Calculated properties

Calculations on a freestanding (111)-oriented monoclinic ZrO2 (P21/c) thin film with a thickness of 6 cation layers (without passivation, 1 La at Zr sites and 1 H interstitials per 49 Å² cell, dopants in the outermost cation layer) with r2SCAN+rVV10 (remark: this method missed its lab check) yield a segregation energy from the film's middle (negative if favorable) of -2.518 eV per La.

With r2SCAN on r2SCAN+rVV10 geometries, we obtain for a vacuum-separated Hf0.5Zr0.5O2 (101) slab containing 6 cation planes and constructed from the tetragonal structure (space group P42/nmc) (indexed on a 3.6 × 3.6 × 5.2 Å cell, Hf and Zr in alternate planes, 1×2 cell, bare, doped with 2 La for Hf and 1 O vacancy per 90 Å² cell, dopants in the outermost cation layer at the face with the lower vacuum level before doping) (remark: the same calculation in r2SCAN+rVV10 missed its lab check; the doped film is only metastable with the dopants in the middle) a segregation energy from the film's middle (negative if favorable) of -1.614 eV per La.